Q: What does rev-vdW-DF2 give for SiHMe3 adsorbed on bare Ir(111) (coverage 0.98 per nm², intact) (remark: the same calculation in r2SCAN+rVV10 missed its lab check; at best metastable, as a reacted form is lower in r2SCAN+rVV10)?
A: The E_ad (negative values indicate attraction to the surface) is -0.42 eV.

Q: What does DD-PBE0 give for one F atom replacing one O atom in amorphous In-Ga-Zn oxide (In:Ga:Zn atomic ratio 10:1:1) (3-fold O site, pre-defect bonds to In of 2.07/2.10/2.16 Å) (remark: a learned potential made the glass; not checked against measurements; one site in one model)?
A: The reaction energy ΔE for V_O (charge 0) + ½F2 → filled site (charge +1) with E_F at the conduction band minimum (negative if favourable) is -4.59 eV and the reaction energy ΔE for V_O (charge +2) + ½F2 → filled site (charge +1) with E_F at the conduction band minimum (negative if favourable) is -4.52 eV.

Q: What does transition-state theory with Eckart tunneling on PBE0-D3(BJ)//ωB97X-D3(BJ) give for the gas-phase reaction Hf(N(CH3)2)3Cp + SiH(NH2)3 → HfH(N(CH3)2)2Cp + Si(NH2)3(N(CH3)2) (second reactant: a molecular model of a hydride on nitride; surface modeled: silicon nitride) (remark: not checked against measurements)?
A: The log10(k_∞/cm³ molecule⁻¹ s⁻¹) at 100 °C is -22.6, the log10(k_∞/cm³ molecule⁻¹ s⁻¹) at 200 °C is -21.6, the log10(k_∞/cm³ molecule⁻¹ s⁻¹) at 300 °C is -20.9 and the log10(k_∞/cm³ molecule⁻¹ s⁻¹) at 400 °C is -20.4.

Task: estimate the LAK on r2SCAN geometries result for a Ga atom (bonded to 4 O; 3.40 Å from the defect) at interstitial H (charge -1; as H on metal; nearest metals Zn at 1.6 Å, Zn at 1.7 Å, Ga at 3.1 Å, In at 3.3 Å and In at 3.3 Å) in a-In–Ga–Zn–O with cation ratio In:Ga:Zn = 3:1:2 (remark: such values missed their lab check; a learned potential made the glass; usually not the lowest form at this charge).
Answer: ⁷¹Ga quadrupole coupling C_Q (eQV_zz/h) 10.6 MHz

Task: estimate the ωB97M-V//ωB97X-D3(BJ) result for the gas-phase dissociation WCpH2⁺ → WH2⁺ (rearranged) + Cp (remark: not checked against measurements).
Answer: dissociation energy at 0 K 5.77 eV

Task: estimate the harmonic transition-state theory on RPBE//rev-vdW-DF2 result for the reaction Al(C2H5)3* → Al(C2H5)2* + C2H5* on Al/Ni-terminated NiAl(110) precovered with 3.2 C2H5 per nm² (0.94 nm² cell) (remark: the saddle has no imaginary mode on a rigid slab; may be too fast, as any rise to the separated fragments isn't counted; the reactant is unbound in this method, so this means little).
Answer: log10(k_1/s⁻¹), forward step, T = 200 °C 10.7, log10(k_1/s⁻¹), forward step, T = 300 °C 11.0 and log10(k_1/s⁻¹), forward step, T = 400 °C 11.2

Task: estimate the HISS result for one N atom replacing one O atom in amorphous In-Ga-Zn oxide (In:Ga:Zn atomic ratio 2:1:3) (O site with d(O–Ga) = 1.89 Å and d(O–In) = 2.09, 2.19 Å in the defect-free cell) (remark: a learned potential made the glass; not checked against measurements, and a related check on crystals missed; a single hole may be bound too weakly; one site in one model; may include the glass's own relaxation).
Answer: effective U parameter (correlation energy) 0.45 eV

Q: What does harmonic transition-state theory on r2SCAN+rVV10//rev-vdW-DF2 give for the reaction CCC* → C2* + C* on Si-terminated Mo3Si(110) (remark: the same calculation in rev-vdW-DF2 missed its lab check on barriers)?
A: The log10(k_1/s⁻¹), forward step, T = 200 °C is 0.2, the log10(k_1/s⁻¹), forward step, T = 300 °C is 2.5, the log10(k_1/s⁻¹), forward step, T = 400 °C is 4.2 and the log10 of the backward rate constant in site⁻¹ s⁻¹ at 300 °C and unit coverages is 4.8.

Task: estimate the ωB97M-V//ωB97X-D3(BJ) result for the gas-phase dissociation InH(NMe2)2⁺ → InH(NMe2)⁺ + NMe2 (remark: not checked against measurements).
Answer: dissociation energy at 0 K 1.82 eV

Task: estimate the DD-PBE0 + transition-state theory with r2SCAN prefactors result for interstitial H in amorphous InGaZnO4 of low density (5.53 g/cm³) (168-atom sample no. 1) (remark: a learned potential made the glass; the activation energy is too high, to judge by measurements).
Answer: log10 defect diffusivity (cm²/s), 100 °C, E_F at conduction band minimum, trapping at q = -1 -18.7, log10 defect diffusivity (cm²/s), 200 °C, E_F at conduction band minimum, trapping at q = -1 -14.7, log10 defect diffusivity (cm²/s), 300 °C, E_F at conduction band minimum, trapping at q = -1 -12.1 and log10 defect diffusivity (cm²/s), 400 °C, E_F at conduction band minimum, trapping at q = -1 -10.3

Q: What does r2SCAN+rVV10 give for t-phase Hf0.5Zr0.5O2 (P42/nmc) with 3.12% Be (cation-site basis) and 1.56% compensating O vacancies (O-site basis) (Zr16Hf15BeO63 SQS supercell, one configuration, matched to the polar phase's (111) plane at +2% biaxial strain, own lowest-energy orientation) (remark: the tetragonal cell is distorted, and is tetragonal only on average)?
A: The density is 7.926 g/cm^3 and the ω_eff of the polar phonons is 267 cm⁻¹.

Q: What does DFT (PBEsol) give for perovskite SrHfO3 with 1 Ca substituting for Hf and 1 O vacancy per 8 formula units (stress-free P1 cell, most stable ordering found, pseudocubic frame with a ≤ b ≤ c, single-domain state at 0 K, strain held fixed) (remark: not checked against measurements; the cell is polar, so this may be a frozen ferroelectric's response)?
A: The effective dielectric constant along the a axis over a ±1 MV/cm field range is 35.0, the change in a-axis polarization from 0 to 1 MV/cm for the field polarity with the smaller response is 2.98 μC cm⁻², the a-axis stored energy density U at 1 MV/cm for the stiffer polarity is 1.48 J/cm³, the a-axis polarisation induced by a field of 1 MV/cm in the more polarisable sense is 3.05 μC cm⁻² and the ESD at 1 MV/cm along a (softer bias polarity) is 1.51 J/cm³.

Q: What does B2GP-PLYP-D3(BJ)//ωB97X-D3(BJ) give for BO → B + O (gas phase) (remark: not checked against measurements)?
A: The bond dissociation energy D_0 is 8.31 eV.

Task: estimate the r2SCAN+rVV10 result for Ru on free-standing graphene with an N_4 divacancy (N substituting rim carbons) (transition state for permeation through the layer).
Answer: out-of-plane distance from the centre plane of the sheet 0.00 Å, Bader charge on the Ru atom 1.17 e, m_Hirshfeld(Ru) 1.67 μB, net magnetic moment (spin) 2 μB, minimum Ru–N distance 1.95 Å and E_def of the sheet 0.83 eV

Q: What does r2SCAN ΔSCF on r2SCAN+rVV10 geometries give for a surface Al atom (bonded to H and 6 Al; 0.4 Å above the adsorbate-free surface's top heavy atom) beside reacted HCl (split into Cl (on Al) and H (on Al)) on clean Al(111) (0.91 nm⁻² coverage) (remark: its lab check passed, but had no case like this; other products may be lower)?
A: The Fermi-referenced Al 2p3/2 XPS binding energy calibrated to a single measured peak is 72.42 eV, the aluminum 2p3/2 core-electron binding energy shift (ΔCEBE) from the same level in the substrate is -0.24 eV, the Al 2p3/2 CLS in the initial-state approximation, relative to the substrate peak is -0.31 eV and the relaxation contribution to the Al 2p3/2 chemical shift with respect to the substrate peak is 0.07 eV.

Q: What does CCSD(T)//ωB97X-D3(BJ) give for the gas-phase dissociation GaH3(AsH3) → GaH3 + AsH3 (remark: not checked against measurements)?
A: The bond dissociation energy D_0 is 0.35 eV.

Q: What does transition-state theory on rev-vdW-DF2//r2SCAN+rVV10 give for the reaction Mo(NtBu)2(NMe2)2 → Mo(NtBu)2(NMe2)* + NMe2* (Mo(NtBu)2(NMe2)2 = bis(tert-butylimido)bis(dimethylamido)molybdenum) at a full inhibitor layer of pyridine (bound by pyridine → C5H4N* + ½ H2; 4.6 per nm²), less one molecule per cell, on clean Mo(110) (surface cell area 1.54 nm², p = 10 Pa) (remark: not checked against measurements; from a constrained structure, not a true saddle; its electronic state is in doubt; the top may be a constrained point on the way into the layer; with estimated vibrations)?
A: The log₁₀ of the net reaction rate per surface site (s⁻¹) at 150 °C, side reactions ignored is -25.4, the log₁₀ of the net reaction rate per surface site (s⁻¹) at 250 °C, side reactions ignored is -21.8 and the log₁₀ of the net reaction rate per surface site (s⁻¹) at 350 °C, side reactions ignored is -19.9.

Task: estimate the r2SCAN+rVV10 result for the reaction RuO4 → RuO3* + O* (dissociative adsorption) on unpassivated TiN(100) surface (in-plane supercell area 1.16 nm²) (remark: this method missed its lab check on barriers; a higher saddle may lie on the way; other bonds change too; the saddle covers only a later part of the step).
Answer: E_a from the start of the path 1.77 eV, transition state energy with respect to the isolated reactants -6.98 eV and reverse activation energy 0.82 eV

Task: estimate the PBE0-D3(BJ)//ωB97X-D3(BJ) result for the gas-phase dissociative ionization e⁻ + CuF(vtms) → CuF + SiMe3(vinyl)⁺ + 2 e⁻ (vtms: vinyltrimethylsilane) (remark: not checked against measurements).
Answer: minimum energy thermochemically required for the reaction at 0 K 10.96 eV

Task: estimate the PBE0-D3(BJ)/SMD//B3LYP-D4 result for the aqueous reaction H2O2 + Ti(OH)3(OHf(OH)3) → Hf(OH)3(OOH) + Ti(OH)4 (undissociated molecules at 1 mol/L in pure water, no explicit solvent) (remark: checked against only a few measurements).
Answer: G(products) − G(reactants) at 25 °C 17.2 kJ/mol

Q: What does RPBE ΔSCF on r2SCAN+rVV10 geometries give for a surface Cu atom (bonded to 9 Cu, and to C of the adsorbate; 0.1 Å above the adsorbate-free surface's top heavy atom; one of 3 alike) beside reacted ZnEt2 (split into C2H5Zn (on Cu) and C2H5 (on Cu)) on bare Cu(111) (coverage 0.67 per nm²) (remark: its lab check passed, but had no case like this; other products may be lower)?
A: The Fermi-referenced Cu 2p3/2 XPS binding energy calibrated to a single measured peak is 932.63 eV and the copper 2p3/2 core-electron binding energy shift (ΔCEBE) from the same level in the substrate is -0.18 eV.

Task: estimate the ωB97M-V//ωB97X-D3(BJ) result for the gas-phase dissociation Ti(iPr)(OMe)3 → Ti(OMe)3 + iPr (remark: not checked against measurements).
Answer: bond dissociation energy D_0 2.01 eV

Q: What does RPBE + transition-state theory with r2SCAN vibrations give for V_Co-V_Si divacancy in cobalt monosilicide (P213, no. 198) (remark: the same calculation in r2SCAN missed its lab check on diffusion in compounds; a lower path may exist)?
A: The log10(D_defect / cm² s⁻¹) at 300 °C is -13.9.

Task: estimate the DFT (r2SCAN) result for an In atom (neighbours O at 2.06, 2.11, 2.14, 2.16 and 2.20 Å; nearest metal In at 3.20 Å; 4.74 Å from the defect) at an O vacancy (charge +1; the missing O was bonded to 3 In and 1 Ga; nearest metals In at 1.9 Å, Ga at 2.0 Å, In at 2.7 Å, In at 2.7 Å and In at 3.6 Å) in a-In–Ga–Zn–O with cation ratio In:Ga:Zn = 3:1:1 (remark: a learned potential made the glass; this form is never the stable one in HSE06).
Answer: integrated s spin density within the atom's PAW sphere 0.003 electrons, spin-up minus spin-down p occupancy of the atom's PAW sphere 0.001 electrons and local d spin magnetization in the PAW sphere 0.001 electrons

Q: What does r2SCAN+rVV10 give for AlMe3 adsorbed on α-cristobalite SiO2(101) with 4.9 OCH3 per nm² (coverage 0.61 per nm², reacted: split into AlC2H6 (on O) and C2H6 (with CH3 from the surface, unbound), 1 Al-C bond opened) (remark: not checked against measurements; counts from the monomer, though the vapour can be largely dimers; other products may be lower)?
A: The ΔE_ads, reactive, from the gas phase (exothermic < 0) is -3.28 eV.

Q: What does LAK on r2SCAN geometries give for InP (F-43m) with S on 3.12% of the P sites (6.1×10²⁰ cm⁻³) (periodic array of neutral dopants, at the undoped r2SCAN+rVV10 lattice, no spin-orbit coupling) (remark: the same calculation in HSE06 missed its lab check)?
A: The computed energy gap change due to doping, between the band edges of host character is -0.064 eV.

Task: estimate the r2SCAN-D4//ωB97X-D3(BJ) result for the vapor-phase conversion of CuCl and N2O to CuOCl and N2 via oxygen transfer (remark: the same calculation in ωB97M-V missed its lab check on activation energies).
Answer: ΔH_TS (T = 298 K, triplet, step 2/2, rel. to separated reactants) 100.8 kJ/mol

Q: What does DFT (r2SCAN) give for a Zn atom (neighbours O at 1.86, 1.93 and 2.12 Å; nearest metal In at 2.89 Å; 1.92 Å from the defect) at an O vacancy (charge +1; the missing O was bonded to 2 In and 2 Zn; nearest metals Zn at 1.9 Å, In at 2.0 Å, In at 2.1 Å, Zn at 2.3 Å and Zn at 3.1 Å) in amorphous In-Zn oxide (In:Zn = 1:1) (remark: a learned potential made the glass; it may ionize in a larger cell; this form is never the stable one in HSE06)?
A: The integrated s spin density within the atom's PAW sphere is 0.025 electrons, the spin-up minus spin-down p occupancy of the atom's PAW sphere is 0.032 electrons and the local d spin magnetization in the PAW sphere is 0.012 electrons.

Q: What does LDA on r2SCAN+rVV10 geometries give for a ferroelectric Pca2_1 Hf0.5Zr0.5O2(001) film sandwiched between W(110) electrodes under short-circuit conditions (8 cation planes thick, ordered alloy, bcc W strained to fit the film, abrupt single-domain model, polarization counted from cubic fluorite, with 1/2 O removed for each outermost cation at its top interface) (remark: not checked against measurements; such voltages were far off in lab checks, mostly with the wrong sign)?
A: The built-in potential at zero displacement field (top minus bottom electron barrier) is -0.35 V.

Q: What does DFT (r2SCAN) give for interstitial O2 in an amorphous In–Ga–Zn oxide with atomic ratio In:Ga:Zn = 2:3:1 (at a void-edge site hosting molecular O2 (S = 1) at q = 0, one O coordinated to Zn at 2.21 Å and the other to no metal) (remark: a learned potential made the glass; not checked against measurements, and a related check on crystals missed; one site in one model)?
A: The (0/2-) defect level below the bottom of the conduction band is 0.67 eV, the (0/-) defect level below the bottom of the conduction band is 0.96 eV and the (-/2-) defect level below the bottom of the conduction band is 0.37 eV.

Q: What does PBEsol on r2SCAN geometries give for In_i in a-SiN:H ([H] = 20 at.%) (midgap Fermi level) (remark: not checked against measurements; the glass is a bond-switching model; the guest binds to a flaw of the glass in some cells)?
A: The minimum-energy charge state q is 1 e.

Task: estimate the ωB97M-V/SMD//B3LYP-D4 result for the aqueous cleavage of the Sn-O bond of Sn(CH3)(OH)2-OSn(OH)2CH3 (a cluster model of a tin-oxo resist) by HF with H3O⁺ (3 extra explicit H2O, [etchant] = 1 M (pre-associated), not the lowest path found, metal first coordinates the incoming group) (remark: this method missed its lab check; the metal has fewer neighbors than in many solids, so may react far more easily than its film; the metal may hold too few waters; ωB97M-V's barriers on metals are below measured ones; forms with a further bridge, which can be much lower, were left out).
Answer: ΔG‡ at 25 °C (maximum rise in G from the reactants or any prior minimum) 56.1 kJ/mol